Simulation summary

| compound | space group | system | method | remark | result | measured |
|---|---|---|---|---|---|---|
| Gd7ScMo12O48 (gadolinium scandium molybdenum oxide) | Cm, #8 | - | HSE06 | - | calculated bandgap 4.93 eV | - |
| Hf8SbTe7Se32 | C2/m, #12 | - | LDA | - | magnetic moment per atom 0.00 Bohr magnetons per atom | - |
| low-pressure magnesium boron nitride | - | - | HSE06 | - | calculated direct gap E_g^dir 2.59 eV; volumetric mass density 2.41 g/cc; E_hull (compound itself excluded from the hull) 38 meV/atom | density 2.39 g/cm³ (hexagonal, Mg3BN3(I), low-pressure phase) |
| Ba-Pt compound Ba5Pt3 | C2/m, #12 | (110) facet | RPBE | - | energy of hydrogen adsorption with the revised Perdew–Burke–Ernzerhof (RPBE) functional -0.169 eV; CO adsorption energy using the revised PBE functional of Hammer, Hansen and Nørskov -0.97 eV; difference in adsorption energy (H minus CO) calculated with the RPBE functional 0.80 eV | - |
| Hf3V2Ge3 (hafnium vanadium germanide) | P6_3/mcm, #193 | (11-22) facet | r²SCAN | - | work function Φ 4.02 eV | - |
| Mn-Fe-Al compound MnFe3Al4 | I4/mmm, #139 | (110) facet | r²SCAN | on the FeAl side of (110), O next to Al and Fe, H to Fe | r2SCAN final-state (FS) energy of H2O split into neighbouring adsorbates -1.34 eV | - |
| LaNi2GeSb(113) | P4/nmm, #129 | ISPIN = 1 | r²SCAN | - | E_surf 1.24 J/m^2 | - |
| weberite-type La3TaO7 | Cmcm, #63 | interstitial Na atom (Na(i)) | r2SCAN, against HSE06's band edges | - | donor ionisation energy (E_C − E_D) 0.50 eV; trap depth of the deepest defect level, relative to the nearest band edge 0.50 eV | - |